First-principles data

Rb2KNaCu2As2 (Pm); PET-OMat-S (machine-learned potential); formation energy: -0.3 eV/atom
Cu<sub>2</sub>SiS<sub>3</sub> (Imm2); r²SCAN+D4; formation energy: -0.6 eV/atom